At the r2SCAN level, In$_{6}$P$_{5}$Sb [P3m1] shows a calculated electronic gap between occupied and empty levels of 0.000 eV.
According to PBEsol, the neutral Vac$_{\mathrm{As}}$ defect (site 4 of 4) in In$_{5}$Ga$_{3}$P$_{3}$As$_{5}$ [Pmm2] (32-atom simulation cell) has a calculated electronic gap between occupied and empty levels of 0.000 eV.
According to HSE06, the neutral Ge$_{\mathrm{S}}$ defect (site 4 of 4) in KLaGeS$_{4}$ [P2$_{1}$] (28-atom simulation cell) has a calculated electronic gap between occupied and empty levels of 1.550 eV.
At the r²SCAN+D3(BJ) level, Nb substituting for Pt (site 4 of 5) in Pt5S4Se6 [P3m1] (20% Nb) shows a calculated electronic gap between occupied and empty levels of 0.000 eV.
According to HISS, the Bi$_{\mathrm{Pb}}$ defect in Na$_{2}$CdPbO$_{4}$ [P2/m] (site fraction 1/4) has a calculated electronic gap between occupied and empty levels of 0.811 eV, a net spin magnetization integrated over the cell of 1 μB and a max. atomic spin moment m$_{s}$ of 0.218 μB.
At the HISS level, the neutral Vac$_{\mathrm{P}}$ defect (site 1 of 2) in Na$_{2}$CaP$_{2}$O$_{7}$ [P-1] (48-atom simulation cell) shows a calculated electronic gap between occupied and empty levels of 3.425 eV, a net spin magnetization integrated over the cell of 5 μB and a max. atomic spin moment m$_{s}$ of 1.496 μB.
According to LDA, the Cd$_{\mathrm{Tl}}$ defect (8-fold site) in Tl$_{3}$CoCl$_{5}$ [I4/mcm] (site fraction 1/12) has a calculated electronic gap between occupied and empty levels of 0.000 eV.
According to r2SCAN, the Sn$_{\mathrm{As}}$ defect in Ca$_{5}$As$_{4}$P$_{4}$ [C2/m] (site fraction 1/8) (remark: doubtful: the moment doesn't fit the electron count, so bands are partly filled on this k-mesh) has a calculated electronic gap between occupied and empty levels of 0.000 eV.